{"compound": "lead zirconate titanate 50/50", "space_group": "#25", "method": "DFT-LDA", "remark": "doubtful", "hole mass (harmonic mean over directions) [m_e]": 0.493}
{"compound": "SnSiO₄", "space_group": "#65", "system": "under 6 GPa", "method": "SCAN", "hole mass (harmonic mean over directions) [m_e]": 1.379}
{"compound": "Cs₂LiBiBr₆", "space_group": "#225", "method": "SCAN", "hole mass (harmonic mean over directions) [m_e]": 1.475}
{"compound": "HfSiO4", "space_group": "R-3m", "system": "-0.75% biaxial strain in the (0001) plane", "method": "DFT (PBE)", "remark": "doubtful", "hole mass (harmonic mean over directions) [m_e]": 2.109}
{"compound": "LS2", "space_group": "#37", "method": "WC", "remark": "doubtful", "hole mass (harmonic mean over directions) [m_e]": 3.654}
{"compound": "TiSiC₂", "space_group": "#156", "system": "in the HfSiC₂ lattice", "method": "DFT (PBE)", "hole mass (harmonic mean over directions) [m_e]": 0.647}
{"compound": "Mg₆ZnSe₇", "space_group": "#166", "method": "DFT (PBEsol)", "hole mass (harmonic mean over directions) [m_e]": 0.646}
{"compound": "strontium titanium trioxide", "space_group": "#99", "method": "DFT (PBE)", "hole mass (harmonic mean over directions) [m_e]": 1.185}
{"compound": "ZrTi3O8", "space_group": "C222", "method": "PBEsol+U", "remark": "doubtful", "hole mass (harmonic mean over directions) [m_e]": 2.621}
{"compound": "Sn₃SiO₈", "space_group": "#10", "method": "r2SCAN meta-GGA", "hole mass (harmonic mean over directions) [m_e]": 1.620}
{"compound": "KInTe₂", "space_group": "#140", "system": "in the TlInTe₂ lattice", "method": "DFT (PBEsol)", "hole mass (harmonic mean over directions) [m_e]": 0.537}
{"compound": "Zn₃InAlO₆", "space_group": "#160", "system": "under uniaxial strain of +1.5% in the [112̄0] direction", "method": "DFT (PBE)", "hole mass (harmonic mean over directions) [m_e]": 1.045, "energy relative to the unstrained cell [meV/atom]": 1.128, "uniaxial stress, positive in tension [GPa]": 2.115}
{"compound": "antifluorite diberyllium carbide", "system": "uniaxial [111] strain of -2.25%, laterally clamped", "method": "DFT (PBEsol)", "hole mass (harmonic mean over directions) [m_e]": 0.295, "energy relative to the unstrained cell [meV/atom]": 5.517, "uniaxial stress, positive in tension [GPa]": -12.02}
{"compound": "BST 50/50", "space_group": "#123", "system": "under uniaxial strain of +0.5% in the [001] direction", "method": "DFT (PBEsol)", "remark": "doubtful", "hole mass (harmonic mean over directions) [m_e]": 1.151}
{"compound": "bismuth tin oxide", "space_group": "#227", "system": "in the Bi₂Ru₂O₇ lattice", "method": "DFT-LDA", "hole mass (harmonic mean over directions) [m_e]": 2.700}
{"compound": "SnGeHf2O6", "system": "sheet, +1.5% biaxial strain in its plane", "method": "DFT (PBEsol)", "hole mass (harmonic mean over directions) [m_e]": 1.233, "mean in-plane stress, positive in tension [N/m]": 2.099}